1. wurtzite aluminum nitride, germanium-for-nitrogen substitution, charge +1, spin 1, about Cs symmetry, nucleus: Al with 3 N at 1.86 to 1.88 Å and 1 Ge at 2.28 Å, 2.28 Å from the atom with the most spin: DD-PBE0 on HSE06 geometries (remark: the sign means little, as η is near 1) quadrupole coupling eQVzz/h of ²⁷Al -4.76 MHz
2. alpha-Al2O3 (space group R-3c), Si on Al's site next to a vacancy of O, charge -2, spin 1/2, about C1 symmetry, nucleus: Al with 5 O at 1.79 to 2.16 Å, 2.33 Å from the atom with the most spin: DFT-HSE06 quadrupole coupling eQVzz/h of ²⁷Al -15.0 MHz, field-gradient asymmetry η 0.53, net spin on the atom (in its Voronoi cell) 0.051 electrons, net s spin on the atom (in its PAW sphere) 0.012 electrons, net p spin on the atom (in its PAW sphere) 0.012 electrons, net d spin on the atom (in its PAW sphere) 0.004 electrons
3. monoclinic HfO2 (space group P21/c), Al on Hf's site next to N on O's site, charge +3, spin 1/2, on the O site with 3 Hf at a mean 2.08 Å, about C1 symmetry, nucleus: Al with 4 O at 1.81 to 1.89 Å and 1 N at 1.92 Å, part of the defect, 1.92 Å from the atom with the most spin: DFT-HSE06 quadrupole coupling eQVzz/h of ²⁷Al 11.4 MHz, field-gradient asymmetry η 0.63, net spin on the atom (in its Voronoi cell) 0.011 electrons, net s spin on the atom (in its PAW sphere) 0.002 electrons, net p spin on the atom (in its PAW sphere) 0.005 electrons, net d spin on the atom (in its PAW sphere) 0.004 electrons
4. wurtzite gallium nitride (space group P6$_3$mc), defect pair of an aluminum-for-gallium substitution and a gallium vacancy defect, charge -2, spin 1/2, about C1 symmetry, nucleus: Al with 4 N at 1.80 to 1.92 Å, part of the defect, 3.88 Å from the atom with the most spin: DFT-HSE06 quadrupole coupling eQVzz/h of ²⁷Al -9.31 MHz, field-gradient asymmetry η 0.07, net spin on the atom (in its Voronoi cell) -0.001 electrons
5. cubic diamond (carbon), aluminum on a lattice site, charge 0, spin 1/2, about C3v symmetry, nucleus: Al with 4 C at 1.77 to 1.84 Å, part of the defect, 1.84 Å from the atom with the most spin: PBEsol on HSE06 geometries quadrupole coupling eQVzz/h of ²⁷Al 18.0 MHz, net spin on the atom (in its Voronoi cell) 0.052 electrons